Simulation summary

crystal; symmetry; theory; net magnetic moment μ [Bohr magnetons per atom]
SnOsS; Pmn21; PBEsol; 0.0
Ni-Tl compound NiTl; P6/mmm, No. 191; r²SCAN+rVV10; 0.0
BeZnSn2Sb4; I-4; r2SCAN; 0.0
ZnTlP (zinc thallium phosphide); P63/mmc, No. 194; r²SCAN+rVV10; 0.0
Sc3BeC4 (scandium beryllium carbide); Immm, No. 71; PBEsol; 0.0
Ba-Mg-Rh compound BaMg3Rh2; P4/nmm, No. 129; r2SCAN; 0.0
Ca3AsCl3; Pm-3m, No. 221; r²SCAN+rVV10; 0.0
Zr2TiN3; I4/mmm; PBE; 0.0
Hf2CP; P63/mmc, No. 194; r2SCAN; 0.0
KCd4P3 (potassium cadmium phosphide); R-3m, No. 166; r²SCAN+rVV10; 0.0
SrMnBr6 (strontium manganese bromide); R-3, No. 148; r²SCAN+U+rVV10; 0.4
BeSb2 (beryllium antimonide); P-4m2, No. 115; r²SCAN+rVV10; 0.0
Ac-Cu-Ag compound AcCu2Ag3; P6/mmm, No. 191; r2SCAN; 0.0
CdSb2O6; P-31m, No. 162; HSE06; 0.0
Ru-Be compound RuBe3; Pmmn, No. 59; r2SCAN; 0.0
Ra-Pd-Cd compound RaPdCd; P-62m, No. 189; PBE; 0.0
Sc3BN; Imm2; r2SCAN; 0.2
BaAcTe2 (barium actinium telluride); P63/mmc, No. 194; PBEsol; 0.0
chalcopyrite CuBSe2; I-42d, No. 122; r²SCAN+rVV10; 0.0
Ba3Pd2ZnP3; P-62m; r2SCAN; 0.0
GeICl; P63mc, No. 186; r²SCAN+rVV10; 0.0
LiZn2Cl5; P21; r²SCAN+rVV10; 0.0
beta-Pb3(PO4)2; -; r²SCAN+rVV10; 0.0
PtBeSi (platinum beryllium silicide); I-42d, No. 122; r2SCAN; 0.0
NaZnBN2; I-4m2, No. 119; HSE06; 0.0
RbNaBr2 (rubidium sodium bromide); Fd-3m, No. 227; r²SCAN+rVV10; 0.0
SnMoO3F2; P1, No. 1; r2SCAN; 0.0
W2O5Cl2; Fmm2; r²SCAN+D4; 0.0
monoclinic HfMo2O8; C2/c, No. 15; r2SCAN; 0.0
PON; Cc, No. 9; PBEsol; 0.0
Rb2AgPdCl5; Cmmm; HSE06; 0.0
Mo-Mn compound MoMn; Pm-3m, No. 221; r2SCAN; 0.7